DFT results

formula; case; functional; remark; z − z(top heavy atom of the adsorbate-free surface) [angstrom]
bare Ir(111); "Cl atom (bonded to Mo, and to Ir of the surface; Cl-Mo 2.57 Å, Cl-surface Ir 2.39 Å; one of 2 alike) of intact adsorbed MoCl5, coverage 0.98 per nm²"; r2SCAN+rVV10; may be in another magnetic state; 2.4
bare Mo(110); "F atom (bonded to C; F-C 1.34 Å; one of 3 alike) of intact adsorbed hexafluoroacetylacetone (enol), coverage 0.89 per nm²"; r2SCAN+rVV10; -; 3.5
Rh(111) (clean surface); "O atom (bonded to C; O-C 1.19 Å) of intact adsorbed dicobalt hexacarbonyl tert-butylacetylene, at a coverage of 1.01/nm²"; r2SCAN+rVV10; at best metastable, as a reacted form is lower; 2.4
bare CoSi2(111), ending in a Si-Co-Si trilayer; "F atom (bonded to Ti; F-Ti 1.77 Å) of intact adsorbed TiF4, coverage 0.91 per nm²"; r2SCAN+rVV10; -; 2.5
silanol-terminated SiO2 (α-cristobalite, (101) face) with 4.9 single ≡Si–OH sites per nm²; "C atom (in a molecule with no bond to the surface; bonded to N and 2 C; C-N 1.37 Å, C-C 1.40 to 1.41 Å) of intact adsorbed benzotriazole, at a coverage of 0.61/nm²"; r2SCAN+rVV10; -; 2.0
bare amorphous InGaZnO4; "C atom (bonded to O and Co; C-O 1.14 Å, C-Co 1.76 Å; one of 5 alike) of intact adsorbed dicobalt hexacarbonyl tert-butylacetylene, coverage 0.86 per nm²"; r2SCAN+rVV10; one small patch, and a learned potential made the glass; 2.1
Pt(111) (clean surface); "O atom (in C9H9O3Ru; bonded to C; O-C 1.17 Å; one of 2 alike) of the adsorbed product of the step Ru(dmbd)(CO)3 → C9H9O3Ru* + H* (Ru(dmbd)(CO)3 dissociates at a C-H bond of one of the diene's methyls; dmbd = 2,3-dimethylbutadiene), at a coverage of 0.94/nm²"; r2SCAN+rVV10; "the program warned about the relaxation's electronic state; the product may have lower forms"; 2.7
β-Si3N4(0001) (6.0 NH2/nm², 6.0 NH/nm²); "Cl atom (in Cl4H2NSi2; bonded to Si; Cl-Si 2.09 Å) of the adsorbed product of the step N-Si(SiCl3)Cl2* + NH3 → N-Si(SiCl3)Cl(NH2)* + HCl (earlier: Si2Cl6 binds at N-H and loses Cl as HCl; SiCl3 = trichlorosilyl), at a coverage of 0.67/nm²"; r2SCAN+rVV10; the product may have lower forms; 2.5
W(110) (clean surface); "C atom (in C8H10O2Ru; bonded to O and Ru, and to 3 W of the surface; C-O 1.31 Å, C-Ru 2.03 Å, C-surface W 2.19 to 2.33 Å) of reacted tricarbonyl(2,3-dimethylbutadiene)ruthenium (split into C8H10O2Ru (on W) and CO (on W)), at a coverage of 0.88/nm²"; r2SCAN+rVV10; other products may be lower; 1.6
pristine RuAl (110) facet; "Cl atom (bonded to Sn, and to Ru of the surface; Cl-Sn 2.73 Å, Cl-surface Ru 2.48 Å) of intact adsorbed SnCl4, at a coverage of 1.00/nm²"; r2SCAN+rVV10; "partly dissociated, with a bond stretched by over 18%; at best metastable, as a reacted form is lower"; 2.4
Si(100)-(2×1) with two Cl atoms per dimer, one at each end; "N atom (in C2H6N; bonded to 2 C, and to Si of the surface; N-C 1.46 Å, N-surface Si 1.71 Å) of reacted Sn(NMe2)4 (split into C4H12Cl2N2Sn (with Cl2 from the slab, with no bond to the surface) and 2 × C2H6N (on Si)), at a coverage of 0.85/nm²"; r2SCAN+rVV10; other products may be lower; -0.2
pristine NiAl (110) facet; "O atom (in C3NiO3; bonded to C; O-C 1.17 Å; one of 2 alike) of reacted Ni(CO)4 (split into C3NiO3 (on Al and Ni) and CO (on Ni)), at a coverage of 1.08/nm²"; r2SCAN+rVV10; other products may be lower; 2.8
clean α-Al2O3(0001); "C atom (bonded to N and 3 C; C-N 1.50 Å, C-C 1.52 to 1.53 Å) of intact adsorbed W(NtBu)2(NMe2)2, at a coverage of 0.73/nm²"; r2SCAN+rVV10; -; 3.3
monoclinic HfO2(-111) hydroxylated to 2.3 bridged and 2.3 terminal OH groups/nm²; "Cl atom (in Cl4Mo; bonded to Mo, and to Hf of the surface; Cl-Mo 2.50 Å, Cl-surface Hf 2.68 Å; one of 2 alike) of the adsorbed product of the step O-H* + MoCl5 → O-MoCl4* + HCl, at a coverage of 0.76/nm²"; r2SCAN+rVV10; the product may have lower forms; 0.5
hydroxylated anatase TiO2(001) surface (4.7 terminal OH/nm²); "Cl atom (in Cl3Hf; bonded to Hf; Cl-Hf 2.35 Å; one of 2 alike) of the adsorbed product of the step O-H* + HfCl4 → O-HfCl3* + HCl, at a coverage of 0.78/nm²"; r2SCAN+rVV10; "the real surface's full reconstruction is left out; the product may have lower forms"; 1.8
Ru(0001), with a full layer of H in fcc hollows; "N atom (bonded to 2 C and Hf; N-C 1.45 Å, N-Hf 2.14 Å) of intact adsorbed Hf(NMe2)4, coverage 0.99 per nm²"; r2SCAN+rVV10; "partly dissociated, with a bond stretched by over 18%; a bond of the surface opens"; 3.0
Si0.5Ge0.5(100)-(2×1) slab whose dimer atoms each carry one H; "F atom (in C4F6; bonded to C; F-C 1.37 Å; one of 3 alike) of reacted hexafluorobutadiene (inserted into a surface Ge-Si bond), at a coverage of 0.82/nm²"; r2SCAN+rVV10; "one random arrangement of the alloy; other products may be lower"; 2.4
pristine InP (110) facet; Xe atom (no bond to the surface) of reacted XeF2 (split into Xe (with no bond to the surface), F (on P) and F (on In)), at a coverage of 0.68/nm²; r2SCAN+rVV10; other products may be lower; 2.2
pristine (001) facet of C54-type TiSi2; "Cl atom (bonded to Si, and to Ti of the surface; Cl-Si 2.17 Å, Cl-surface Ti 2.64 Å) of intact adsorbed Si2Cl6, at a coverage of 0.64/nm²"; r2SCAN+rVV10; "the thin slab distorts; the surface is metastable, as it has a lower form; partly dissociated, with a bond stretched by over 18%; at best metastable, as a reacted form is lower; a bond of the surface opens"; 2.6
hydroxylated monoclinic ZrO2(-111), with 4.5 bridging OH per nm²; "Cl atom (in C3H7Cl2Si; bonded to Si, and to Zr of the surface; Cl-Si 2.20 Å, Cl-surface Zr 2.74 Å) of reacted Si(nPr)Cl3 (split into C3H7Cl2Si (on O and Zr) and Cl (on Zr)), coverage 0.75 per nm²"; r2SCAN+rVV10; other products may be lower; 1.4
Ge(100)-p(2×2) (clean, buckled dimers); "F atom (bonded to Ge of the surface; F-surface Ge 1.76 Å) of reacted XeF2 (split into Xe (with no bond to the surface) and 2 × F (on Ge)), at a coverage of 0.78/nm²"; r2SCAN+rVV10; other products may be lower; 1.2
pristine TiN (100) facet; "Cl atom (bonded to Si, and to Ti of the surface; Cl-Si 2.47 Å, Cl-surface Ti 2.43 Å; one of 3 alike) of intact adsorbed Si2Cl6, at a coverage of 0.86/nm²"; r2SCAN+rVV10; partly dissociated, with a bond stretched by over 18%; 2.4
bare MgO(100); "Cl atom (bonded to Si, and to Mg of the surface; Cl-Si 2.13 Å, Cl-surface Mg 2.74 Å) of intact adsorbed Si2Cl6, coverage 0.71 per nm²"; r2SCAN+rVV10; a bond of the surface opens; 2.8